DFT results

[r²SCAN] LaTh3Zn2 (space group Fmm2), neutral La vacancy, 24-atom cell: density of states within about 0.4 eV of the Fermi energy = 1.147 states/eV per atom
[r²SCAN] ordered Ge₀.₂₅Si₀.₇₅O₂ (space group No. 65), neutral oxygen vacancy (site 2 of 3), supercell size: 24 atoms, reference: pure elements: formation enthalpy = 5.77 eV
[LDA] CdHgSSe(112̄0) surface (space group No. 160), 6.5-Å-thick slab: E_vac − E_CBM = 4.82 eV
[PBEsol] 3C-SiC(110) surface (space group No. 216), 6.2-Å-thick slab passivated with hydrogen: E_vac − E_VBM = 5.15 eV
[PBEsol] GeSi2C2Sn (space group P3m1), neutral C-on-Ge antisite, 24-atom cell, from the pure elements: formation enthalpy = -0.11 eV
[RPBE] ScInYN₃ (space group No. 164), substitutional carbon impurity at the nitrogen site (next to 6 In), 5.56% C-doped (remark: doubtful: the moment doesn't fit the electron count, so bands are partly filled on this k-mesh): total spin magnetic moment of the cell = 0.880 μ_B, largest atomic spin magnetic moment = 0.191 μ_B
[r²SCAN] NbSn₂(010) surface (space group No. 70), 9.8-Å-thick slab: density of states within about 0.2 eV of the Fermi energy = 0.622 states/eV per atom
[PBE] PbSi9 (space group R3m), (11-20) surface, 5.9 Å film: mean nearest-neighbour distance = 2.356 Å, extent of the slab's atomic coordinates along the surface normal = 5.913 Å, minimum atomic pair distance r_min = 2.262 Å